Simulation summary

the reaction Al(CH3)2Cl* → Al(CH3)Cl* + CH3* on Al-terminated γ-TiAl(110) precovered with 17.5 F per nm² (1.37 nm² surface supercell) was studied in harmonic transition-state theory on rev-vdW-DF2 (remark: this method missed its lab check on clean surfaces' barriers; the surface itself rearranges; the layer has a lower arrangement that the search missed; the barrier may be too high, as the path starts above the reactants' lowest state; the search may have missed a lower arrangement of the layer; may include a further rebuilding of the surface; DFT didn't follow the whole path; may be too fast, as any rise to the separated fragments isn't counted), where its decadic logarithm of the forward rate coefficient in s⁻¹ at 200 °C equals -0.1, its decadic logarithm of the forward rate coefficient in s⁻¹ at 300 °C equals 2.1 and its decadic logarithm of the forward rate coefficient in s⁻¹ at 400 °C equals 3.7.
An Y-on-Zr substitution neighboring a C-on-O substitution in HfO4Zr [#7] (polar orthorhombic phase, Hf and Zr in alternate (001) planes, charge +1, at a 3-fold site of O, C1 symmetry, atom: the defect's C, with 2 O, 2 Hf and 1 Y as neighbours) was studied in r²SCAN, where its Einstein frequency along the stiffest axis (all other atoms fixed) equals 831 cm⁻¹, its Einstein wavenumber along the intermediate principal axis (all other atoms fixed) equals 623 cm⁻¹ and its lowest vibrational wavenumber from the single-atom partial Hessian (all other atoms frozen) equals 545 cm⁻¹.
Within HSE06 (relaxed in HSE06), an interstitial O2 molecule in amorphous In-Ga oxide (In:Ga = 3:1) (mean over sites beside voids, Fermi level at the conduction band minimum, against O2 gas) (remark: a learned potential made the glass; not checked against measurements, and a related check on crystals missed; without dispersion) is found to have a formation energy in charge state 0 of 1.47 eV, a formation energy in charge state -1 of 0.89 eV and a formation energy in charge state -2 of 0.71 eV.
A Bi-on-In substitution in AlAs4In3 [#215] (chemically ordered alloy) was studied in r²SCAN+rVV10 with HSE06 band edges, where its minimum stable charge q_min equals 0.00 e.
Within RPBE-D3//r²SCAN+rVV10, hexafluoroacetylacetone (enol) adsorbed on fluorinated bixbyite Y2O3(111), with 3.1 bridging F per nm² (coverage 0.52 per nm², reacted: split into C5HO2F6 (on Y) and H (on O), 1 O-H bond opened) (remark: not checked against measurements; other products may be lower) is found to have an energy of reactive adsorption from the gas phase, negative for exothermic adsorption of -2.31 eV.
Within HSE06, a Sr-on-Hf substitution neighboring a F-on-O substitution in ferroelectric orthorhombic HfO2 (charge 0, spin 1/2, on the O site with 3 Hf at a mean 2.10 Å, about C1 symmetry, nucleus: Hf with 7 O at 2.01 to 2.33 Å, 2.08 Å from the atom with the most spin) (remark: this charge is never the stable one; the electron may be partly the host's own; the isotropic part lacks core polarization) is found to have a Hf-177 isotropic HFCC of -24.5 MHz and a ¹⁷⁷Hf anisotropic hyperfine parameter b (A∥ = a + 2b) of -0.96 MHz.
A S-on-O substitution neighboring a Hf-on-Si substitution in α-quartz O2Si (lowest formation energy configuration for each q) was studied in DD-r²SCAN (remark: not checked against measurements), where its ε(0/1+) − E_v equals 3.94 eV, its pressure coefficient of the energy separation from the VBM up to the (+1/0) level equals 101 meV/GPa and its rate of change with pressure of E_C − E_T for the (+1/0) level equals 28 meV/GPa.
Within r²SCAN+rVV10, initially unpassivated gold (111) surface with oxygen adsorbed to an areal density of 20.6 atoms/nm² (surface unit cell of 0.87 nm²) (remark: a rebuilt layer, which a real surface needn't reach) is found to have a broken back-bond count per simulation cell of 45.
Within PBE0-D3(BJ)//ωB97X-D3(BJ), the gas-phase dissociative electron attachment e⁻ + CoCp(C2Me2) → Co(C2Me2) + Cp⁻ (C2Me2: 2-butyne) (remark: not checked against measurements; a ground state's spin is unsure) is found to have a thermochemical reaction threshold ΔE(0 K) of 2.30 eV.
Within rev-vdW-DF2//r²SCAN+rVV10, the etch step *WOF2 + *F → WOF3(g) (the W is an adatom, and takes F from the terrace) on W(110) with 0.9×10¹⁴ F/cm² on its terrace (surface unit cell of 1.13 nm²) (remark: not checked against measurements; the saddle may be that of another motion) is found to have a barrier height of 0.65 eV and a reverse barrier from the adsorbed products of 0.31 eV.
An O atom (of a hydroxyl; neighbours In at 2.16 Å (which has 6 O), In at 2.30 Å (5 O), In at 2.37 Å (6 O); H at 0.979 Å; 0.98 Å from the defect) at interstitial H (charge +1; as a hydroxyl; nearest metals In at 2.5 Å, In at 2.5 Å, In at 2.6 Å, In at 3.1 Å and Ga at 3.3 Å) in amorphous In-Ga-Zn oxide (In:Ga:Zn = 3:2:1) was studied in r²SCAN (remark: not checked against measurements; a learned potential made the glass; without the cell's charged background, about 0.2 eV higher per unit of positive charge; with the core hole its sign may differ), where its initial-state chemical shift of the O 1s binding energy from its mean in the defect-free film equals 0.91 eV and its initial-state chemical shift of the O 1s XPS binding energy from the same atom's defect-free value equals 1.33 eV.
S adsorbed on clean ZrN(100), coverage 9.5 nm⁻² (surface unit cell of 0.84 nm²) was studied in r²SCAN+rVV10 (remark: a rebuilt layer, which a real surface needn't reach; the slab may be too thin), where its broken back-bond count per simulation cell equals 16.
GaSb [#216] ((111)[11-2] shear superimposed on a constant hydrostatic tensile stress of 2 GPa, other stress components relaxed, stress and strain relative to the hydrostatic state) was studied in r²SCAN, where its true shear stress τ at γ = 21% equals 3.87 GPa, its true shear stress τ at γ = 24.5% equals 4.09 GPa, its true shear stress τ at γ = 28% equals 4.21 GPa, its true shear stress τ at γ = 31.5% equals 4.25 GPa, its true shear stress τ at γ = 35% equals 4.26 GPa and its true shear stress τ at γ = 38.5% equals 4.25 GPa.
Within PBEsol, structurally amorphous Ru24W36N40 (from a melt-quench simulation) (remark: a learned potential made the glass) is found to have a DOS(E_F) of 0.48 states/(eV atom).
gas-phase dissociative attachment (e + V(NCO)4 → NCO⁻ + V(NCO)3) was studied in r²SCAN-D4//ωB97X-D3(BJ) (remark: not checked against measurements; a structure keeps a stray imaginary mode), where its thermochemical reaction threshold ΔE(0 K) equals 0.29 eV.
Within r²SCAN, Hf migration by the vacancy mechanism in NbSi2 [P6222] (on Nb's site, paired with a vacancy of Nb) (remark: not checked against measurements) is found to have an E_b(solute–vacancy), with E_b > 0 for attraction of 0.13 eV.